Simulation summary

Compound; Symmetry; Case; Functional; Remark; Result
FeRu3Zn2Ge2; I4mm; -; PBE; -; magnetization M 0.30 Bohr magnetons per atom
Ta3W5; Pmmm, No. 47; -; EAM (force field); -; volume per atom 16.5 Å3/atom
NbP; P-6m2, No. 187; -; PBE; -; volume per atom 16.1 Å3/atom
As4HfZr; Pmn2_1, No. 31; -; PBE; -; mean density of states in a window of roughly ±0.4 eV centred on EF 0.169 states/eV per atom
Al2GaInO6; R3, No. 146; at 4 GPa; LAK; doubtful: the cell isn't fully relaxed; reciprocal of the direction-averaged inverse hole effective mass 1.948 m_0
Pt8GeSi7; Pm; +3% shear strain between [100] and [001]; PBEsol; -; "mean nearest-neighbor separation 2.423 angstrom; shortest center-to-vertex distance in the Ge coordination polyhedron 2.460 angstrom; maximum first-shell bond length around germanium 2.898 angstrom"
NbSe4W; P-6m2, No. 187; -; PBE+D3(BJ); -; "unit cell dimension a 3.345 angstrom; lattice constant c 12.64 angstrom; ρ 8.034 g/cm3; mean nearest-neighbor separation 2.562 angstrom; shortest center-to-vertex distance in the Se coordination polyhedron 2.546 angstrom; maximum first-shell bond length around selenium 2.577 angstrom"
Mo2Ta3W; Amm2, No. 38; -1.5% uniaxial strain along [010]; PBEsol; -; "mean density of states in a window of roughly ±0.2 eV centred on EF 0.668 states/eV per atom; total energy per atom referenced to zero strain 2.608 meV atom⁻¹; σ (uniaxial, tension positive) -3.089 GPa"